DFT results

r2SCAN molecular dynamics predicts that a recoil event initiated on the hafnium sublattice of HfO2 (hafnium dioxide) (baddeleyite-type monoclinic phase, a < b < c, β = 99°, 7 O neighbours, 192 atoms at 0 K, PKA launched ≈3° from [-100], at 46° to the closest bond vector, impact parameter 0.9 Å to the O atom 3.4 Å along the path, one run with a 46.9 eV PKA) has a distance of the struck atom from its site (at 92.2 fs) of 3.78 Å, a distance of the struck atom from its site (at 137.99 fs) of 3.83 Å, a distance of the struck atom from its site (at 206.23 fs) of 3.68 Å, a distance of the struck atom from its site (at 311.58 fs) of 3.78 Å, a distance of the struck atom from its site (at 463.56 fs) of 3.95 Å and a distance of the struck atom from its site (at 694.85 fs) of 4.56 Å.

r2SCAN molecular dynamics predicts that a recoil event initiated on the oxygen sublattice of InGaZnO4 (indium gallium zinc oxide) (layered Ga/Zn-ordered phase, b < a < c, coordinated to 1 Ga + 3 In, 182 atoms, T = 0 K, direction [-1 0.49 -0.37] at 60° to the closest bond, passing 0.8 Å from the Zn atom 3.7 Å along the path, one run at 20.6 eV recoil) (remark: may be off, as a trajectory didn't conserve energy well) has a distance of the struck atom from its site (at 2.85 fs) of 0.45 Å, a distance of the struck atom from its site (at 4.29 fs) of 0.67 Å, a distance of the struck atom from its site (at 5.74 fs) of 0.88 Å, a distance of the struck atom from its site (at 8.75 fs) of 1.30 Å, a distance of the struck atom from its site (at 12.84 fs) of 1.82 Å and a distance of the struck atom from its site (at 18.42 fs) of 2.44 Å.

r2SCAN molecular dynamics gives a recoiling Al atom in AlSb (F-43m) (bonded to 4 Sb, 144-atom cell at 0 K, kicked along [1 1 0.17], 28° from pointing at a bonded neighbour, on a line that passes 0.5 Å from the Al atom 4.3 Å ahead, one trajectory after a recoil of 15.7 eV) a distance of the struck atom from its site (at 36 fs) of 2.57 Å, a distance of the struck atom from its site (at 53.74 fs) of 3.65 Å, a distance of the struck atom from its site (at 81.68 fs) of 4.36 Å, a distance of the struck atom from its site (at 122.09 fs) of 5.45 Å, a distance of the struck atom from its site (at 182.39 fs) of 5.64 Å and a distance of the struck atom from its site (at 273.4 fs) of 5.69 Å.